Simulation summary

1. cyclo[SiSiSi] adsorbed on Ir(111): rev-vdW-DF2 (remark: an adsorbate's atoms are at most weakly bonded to each other) shortest Si–Ir bond length between adsorbate and surface 2.37 Å, maximum Si–Si bond distance in the adsorbate 2.90 Å